With hybrid DFT (HSE06), we obtain for Sc<sub>3</sub>HfBe<sub>8</sub> (space group No. 69) (remark: doubtful: it includes the strain energy of another functional's geometry) a formation energy from the elements of -0.1 eV per atom.
Calculations on NbHf<sub>2</sub>Se<sub>6</sub> (space group No. 12) with vdW-DF (remark: doubtful: it includes the strain energy of another functional's geometry) yield a formation energy from the elements of -1.1 eV per atom.
Calculations on SrAu5Zn (space group I-4m2) with DFT (r2SCAN) yield a formation energy from the elements of -0.5 eV per atom.
Calculations on Zr<sub>3</sub>SnSr<sub>2</sub>O<sub>9</sub> (space group No. 123) with MACE-MPA-0 (machine-learned potential) yield a formation energy from the elements of -3.0 eV per atom.
With AM05, we obtain for PbPtTi (space group No. 216) a formation energy from the elements of -0.4 eV per atom.
With MACE-MPA-0 (machine-learned potential), we obtain for Al<sub>4</sub>Ag (space group No. 166) a formation energy from the elements of 0.0 eV per atom.
With DFT (r2SCAN), we obtain for PbIn<sub>4</sub>Au<sub>2</sub> (space group No. 107) a formation energy from the elements of -0.1 eV per atom.
Calculations on Ca<sub>2</sub>Si<sub>3</sub>O<sub>8</sub> (space group No. 12) with TPSS (remark: doubtful: it includes the strain energy of another functional's geometry) yield a formation energy from the elements of -2.9 eV per atom.
With DFT (r2SCAN), we obtain for ZnTi<sub>2</sub>Zr<sub>2</sub> (space group No. 65) a formation energy from the elements of 0.0 eV per atom.
With DFT-LDA, we obtain for Mn<sub>4</sub>Ta<sub>2</sub>GeSi (space group No. 123) (remark: doubtful: it includes the strain energy of another functional's geometry) a formation energy from the elements of -0.3 eV per atom.
With DFT (PBEsol), we obtain for CuCo<sub>3</sub>Mo<sub>3</sub> (space group No. 160) a formation energy from the elements of 0.3 eV per atom.
With DFT (r2SCAN), we obtain for Mg2Hg2S3Se (space group Cmm2) a formation energy from the elements of -0.9 eV per atom.
With DFT-LDA, we obtain for TaPdF<sub>6</sub> (space group No. 12) (remark: doubtful: it includes the strain energy of another functional's geometry) a formation energy from the elements of -2.7 eV per atom.
With DFT-LDA, we obtain for SnMgO<sub>2</sub> (space group No. 74) (remark: doubtful: it includes the strain energy of another functional's geometry) a formation energy from the elements of -2.0 eV per atom.
With TPSS, we obtain for GaAuPdBa (space group No. 160) (remark: doubtful: it includes the strain energy of another functional's geometry) a formation energy from the elements of -0.6 eV per atom.
With DFT (r2SCAN), we obtain for Sn<sub>4</sub>Y<sub>6</sub>CdMg (space group No. 123) a formation energy from the elements of -0.6 eV per atom.
With hybrid DFT (HSE06), we obtain for tritin tetroxide (space group No. 55) (remark: doubtful: it includes the strain energy of another functional's geometry) a formation energy from the elements of -1.4 eV per atom.
With r²SCAN-L, we obtain for AuAg<sub>2</sub> (space group No. 164) a formation energy from the elements of 0.0 eV per atom.
Calculations on Sc<sub>5</sub>As<sub>4</sub>Se (space group No. 71) with DFT (r2SCAN) yield a formation energy from the elements of -1.7 eV per atom.
Calculations on Ta<sub>8</sub>Te<sub>3</sub> (space group No. 166) with r²SCAN+rVV10 yield a formation energy from the elements of 0.3 eV per atom.
Calculations on Pb4SiGe3 (space group R3m) with DFT (PBEsol) yield a formation energy from the elements of 0.3 eV per atom.
Calculations on ordered Hf<sub>2.5</sub>Ti<sub>1.5</sub>W<sub>3</sub> (space group No. 6) with BEEF-vdW (remark: doubtful: it includes the strain energy of another functional's geometry) yield a formation energy from the elements of 0.1 eV per atom.
Calculations on Hg<sub>4</sub>PbS<sub>3</sub>Se<sub>2</sub> (space group No. 107) with LAK (remark: doubtful: it includes the strain energy of another functional's geometry) yield a formation energy from the elements of 0.0 eV per atom.
Calculations on BaB2HfO6 (space group R-3) with rSCAN yield a formation energy from the elements of -3.3 eV per atom.